α-Al<sub>2</sub>O<sub>3</sub>(0001) (hydroxylated, 15.3 μ-OH/nm²), ordered monolayer of the silanetriol C18H40O3Si (O-H* + R-Si(OH)3 → O-Si(OH)2R* + H2O, R = octadecyl)
functional: BEEF-vdW on rev-vdW-DF2 geometries
remark: not checked against measurements; the silanes aren't cross-linked; a small difference, which magnifies errors
reaction energy per added molecule (on going from 3.41 to 5.11 per nm², negative if favourable): 1.4 eV

clean TiO<sub>2</sub> anatase (101), ordered monolayer of the phosphonic acid C12H11O3P (R-PO(OH)2 → RPO3H* + H*, R = biphenyl-4-yl, H* on a surface anion)
functional: optB88-vdW on rev-vdW-DF2 geometries
remark: not checked against measurements; a small difference, which magnifies errors; at one density or more, not every molecule is bonded to the surface; at one density or more, protons moved, so the layer isn't quite the equation's product
reaction energy per added molecule (on going from 3.45 to 5.17 per nm², negative if favourable): -0.7 eV

bare Cu(100), ordered monolayer of the phosphonic acid C8H19O3P (R-PO(OH)2 → RPO3H* + ½ H2, R = octyl)
functional: optB88-vdW on rev-vdW-DF2 geometries
remark: not checked against measurements; a small difference, which magnifies errors; at one density or more, a proton has passed between the heads, so the equation gives their average form
reaction energy per added molecule (on going from 4.51 to 5.26 per nm², negative if favourable): -2.4 eV

a-Si<sub>3</sub>N<sub>4</sub> with 4.3 NH<sub>2</sub>/nm² and 4.3 NH/nm², inhibitor layer of chlorotrimethylsilane (bound by SiMe3Cl + H* → SiC3H9* + HCl), 1.16 nm² cell
functional: optB88-vdW//r²SCAN+rVV10
remark: r2SCAN+rVV10 missed its lab check on layers' densities and losses; one patch of a glass that a learned potential made; the slab has a lower form; this layer may not form
reaction energy per added molecule (from 0 to 0.9 per nm²): 0.01 eV
reaction energy per added molecule (from 0.9 to 1.7 per nm²): 0.04 eV

bare m-HfO<sub>2</sub>(-111) surface, ordered monolayer of the carboxylic acid C5H10O2 (R-COOH → RCOO* + H*, R = butyl, H* on a surface anion)
functional: r²SCAN+rVV10 on rev-vdW-DF2 geometries
remark: not checked against measurements; a small difference, which magnifies errors
reaction energy per added molecule (on going from 2.29 to 4.58 per nm², negative if favourable): -1.8 eV

Co (0001), bare, inhibitor layer of butylphosphonic acid (bound by BuPO3H2 → PC4H10O3* + ½ H2), 1.47 nm² cell
functional: RPBE//r²SCAN+rVV10
remark: r2SCAN+rVV10 missed its lab check on layers' densities and losses
reaction energy per added molecule (from 4.1 to 4.8 per nm²): 0.39 eV
reaction energy per added molecule (from 4.8 to 5.4 per nm²): 2.06 eV
reaction energy per added molecule (from 5.4 to 6.1 per nm²): 5.95 eV

pristine TiN(100), inhibitor layer of hexanethiol (bound by HexSH → C6H13S* + ½ H2), 1.78 nm² cell
functional: rev-vdW-DF2//r²SCAN+rVV10
remark: r2SCAN+rVV10 missed its lab check on layers' densities and losses
reaction energy per added molecule (from 3.9 to 4.5 per nm²): -1.04 eV
reaction energy per added molecule (from 4.5 to 5 per nm²): -1.73 eV
reaction energy per added molecule (from 5 to 5.6 per nm²): -1.43 eV

methylated amorphous SiO<sub>2</sub> with 2.8 Si-CH<sub>3</sub>/nm² and 1.4 OH/nm² (model of SiOCH), inhibitor layer of bis(dimethylamino)dimethylsilane (bound by SiMe2(NMe2)2 + H* → SiC4H12N* + C2H7N), 1.45 nm² cell
functional: ωB97M-V//r²SCAN+rVV10
remark: r2SCAN+rVV10 missed its lab check on layers' densities and losses; another form might fill its gaps; one patch of a glass that a learned potential made; the slab may have a lower form
reaction energy per added molecule (from 0 to 0.7 per nm²): -1.17 eV
reaction energy per added molecule (from 0.7 to 1.4 per nm²): 0.11 eV

W (110), bare, inhibitor layer of chlorotrimethylsilane (bound by SiMe3Cl → SiC3H9* + Cl*), 1.48 nm² cell
functional: optB88-vdW//r²SCAN+rVV10
remark: r2SCAN+rVV10 missed its lab check on layers' densities and losses; its electronic state is in doubt
reaction energy per added molecule (from 0 to 0.7 per nm²): -1.95 eV
reaction energy per added molecule (from 0.7 to 1.3 per nm²): -2.08 eV
reaction energy per added molecule (from 1.3 to 2 per nm²): -1.93 eV
reaction energy per added molecule (from 2 to 2.7 per nm²): -0.34 eV

Mo (110), bare, inhibitor layer of bis(dimethylamino)dimethylsilane (bound by SiMe2(NMe2)2 → SiC6H17N2* + ½ H2), 1.54 nm² cell
functional: rev-vdW-DF2//r²SCAN+rVV10
remark: r2SCAN+rVV10 missed its lab check on layers' densities and losses
reaction energy per added molecule (from 0 to 0.7 per nm²): -1.85 eV
reaction energy per added molecule (from 0.7 to 1.3 per nm²): -1.27 eV

OH-terminated wz-CoO(0001), 5.7 bridge-bonded OH per nm², a model for cobalt's native oxide, inhibitor layer of aniline (bound by aniline + OH* → C6H6N* + H2O), 1.40 nm² cell
functional: r²SCAN+rVV10
remark: this method missed its lab check on layers' densities and losses
reaction energy per added molecule (from 0 to 0.7 per nm²): -0.07 eV
reaction energy per added molecule (from 0.7 to 1.4 per nm²): -0.07 eV
reaction energy per added molecule (from 1.4 to 2.1 per nm²): -0.07 eV
reaction energy per added molecule (from 2.1 to 2.8 per nm²): -0.07 eV
reaction energy per added molecule (from 2.8 to 3.6 per nm²): 0.30 eV
reaction energy per added molecule (from 3.6 to 4.3 per nm²): 0.51 eV

bare (110)-oriented tantalum surface, ordered monolayer of the phosphonic acid C8H19O3P (R-PO(OH)2 → RPO3H* + ½ H2, R = octyl)
functional: rev-vdW-DF2
remark: not checked against measurements; a small difference, which magnifies errors
reaction energy per added molecule (on going from 3.72 to 4.35 per nm², negative if favourable): -4.4 eV
reaction energy per added molecule (on going from 4.35 to 5.21 per nm², negative if favourable): -2.3 eV

bare Ru(0001), ordered monolayer of the sulfonic acid C12H26O3S (R-SO3H → RSO3* + ½ H2, R = dodecyl)
functional: r²SCAN+rVV10 on rev-vdW-DF2 geometries
remark: not checked against measurements; a small difference, which magnifies errors
reaction energy per added molecule (on going from 3.17 to 3.97 per nm², negative if favourable): -3.3 eV
reaction energy per added molecule (on going from 3.97 to 4.54 per nm², negative if favourable): -3.8 eV

bare monoclinic WO3(001), ordered monolayer of the amine C6H7N (R-NH2 → RNH2*, R = phenyl)
functional: rev-vdW-DF2
remark: not checked against measurements; a small difference, which magnifies errors
reaction energy per added molecule (on going from 1.84 to 3.69 per nm², negative if favourable): -1.5 eV

hydroxylated m-ZrO<sub>2</sub>(-111) with 4.5 × 10¹⁴ bridging OH/cm², inhibitor layer of acetylacetone (enol) (bound by Hacac + OH* → C5H7O2* + H2O), 1.33 nm² cell
functional: rev-vdW-DF2//r²SCAN+rVV10
remark: r2SCAN+rVV10 missed its lab check on layers' densities and losses
reaction energy per added molecule (from 0 to 0.8 per nm²): -0.80 eV
reaction energy per added molecule (from 0.8 to 1.5 per nm²): -0.82 eV
reaction energy per added molecule (from 1.5 to 2.3 per nm²): -0.86 eV
reaction energy per added molecule (from 2.3 to 3 per nm²): -0.26 eV
reaction energy per added molecule (from 3 to 3.8 per nm²): 0.57 eV

bare (010) surface plane of NiSi (Pnma indexing, shortest cell edge along b), inhibitor layer of (dimethylamino)trimethylsilane (bound by SiMe3(NMe2) → SiC5H14N* + ½ H2), 1.13 nm² cell
functional: r²SCAN+rVV10
remark: this method missed its lab check on layers' densities and losses; another form might fill its gaps; the full layer is bonded otherwise than a lone molecule; the slab has a lower form
reaction energy per added molecule (from 0 to 0.9 per nm²): -1.83 eV
reaction energy per added molecule (from 0.9 to 1.8 per nm²): -0.47 eV

bare (111)-oriented silver surface, ordered monolayer of the phosphonic acid C8H19O3P (R-PO(OH)2 → RPO3H* + ½ H2, R = octyl)
functional: optB88-vdW on rev-vdW-DF2 geometries
remark: not checked against measurements; a small difference, which magnifies errors
reaction energy per added molecule (on going from 3.47 to 3.97 per nm², negative if favourable): -2.6 eV
reaction energy per added molecule (on going from 3.97 to 4.63 per nm², negative if favourable): -1.7 eV

clean Cu<sub>2</sub>O(111), ordered monolayer of the thiol C7H8S (R-SH → RS* + H*, R = benzyl, H* on a surface anion)
functional: rev-vdW-DF2
remark: not checked against measurements; a non-stoichiometric surface may be more stable; a small difference, which magnifies errors; at one density or more, the molecules pull a cation off the surface, and may etch it; at one density or more, includes a rearrangement of the surface
reaction energy per added molecule (on going from 3.23 to 4.84 per nm², negative if favourable): -1.8 eV

clean (001) surface of C54-type TiSi<sub>2</sub>, inhibitor layer of butanal (bound by butanal → C4H7O* + H*), 1.57 nm² cell
functional: RPBE//r²SCAN+rVV10
remark: r2SCAN+rVV10 missed its lab check on layers' densities and losses; its electronic state is in doubt; the slab has a lower form
reaction energy per added molecule (from 0 to 0.6 per nm²): -0.49 eV
reaction energy per added molecule (from 0.6 to 1.3 per nm²): -0.70 eV

Pt (111), bare, inhibitor layer of pyridine (bound by pyridine → C5H4N* + ½ H2), 1.67 nm² cell
functional: optB88-vdW//r²SCAN+rVV10
remark: r2SCAN+rVV10 missed its lab check on layers' densities and losses
reaction energy per added molecule (from 0 to 0.6 per nm²): -1.38 eV
reaction energy per added molecule (from 0.6 to 1.2 per nm²): -1.27 eV
reaction energy per added molecule (from 1.2 to 1.8 per nm²): -1.22 eV
reaction energy per added molecule (from 1.8 to 2.4 per nm²): -1.08 eV
reaction energy per added molecule (from 2.4 to 3 per nm²): -1.03 eV
reaction energy per added molecule (from 3 to 3.6 per nm²): -0.83 eV

Si(100)-(2×1), with one H on each dimer atom, inhibitor layer of acetic acid (bound by AcOH + H* → C2H3O2* + H2), 1.18 nm² cell
functional: optB88-vdW//r²SCAN+rVV10
remark: r2SCAN+rVV10 missed its lab check on layers' densities and losses; this layer may not form
reaction energy per added molecule (from 5.1 to 5.9 per nm²): -0.82 eV
reaction energy per added molecule (from 5.9 to 6.8 per nm²): -0.87 eV